Calculated properties

## AgInSe2 [R-3m]
hybrid DFT (HSE06) results
calculated energy band gap: 0.14 eV
observed: AgInSe2 (chalcopyrite, I-42d): band gap 1.24 eV